DFT results

When CdZn2Sc2O6 (No. 160) is calculated with PBEsol, the mean electron effective mass is 0.31 electron masses.
When ordered Sn0.25Ge0.5Si0.25O2 (No. 3) is calculated with LDA, the mean electron effective mass is 0.23 electron masses.
We ran rSCAN on huntite-type LaFe3B4O12 (-0.75% biaxial strain in the (0001) plane) (remark: not the ground state; doubtful) and found that its mean electron effective mass is 8.46 electron masses.
We ran PBE+D4 on cubic perovskite rubidium cadmium trifluoride and found that its mean electron effective mass is 0.43 electron masses.
We ran PBEsol on LaLuAl2O6 (No. 125) and found that its mean electron effective mass is 0.64 electron masses.
We ran PW91 on beta-germanium(IV) nitride (No. 176) and found that its mean electron effective mass is 0.25 electron masses.
When ordered MgS0.5Se0.5 (No. 156) is calculated with r²SCAN, the mean electron effective mass is 0.25 electron masses.
We ran PBE+D3 on gold monobromide (No. 141) (at 4 GPa) and found that its mean electron effective mass is 0.15 electron masses.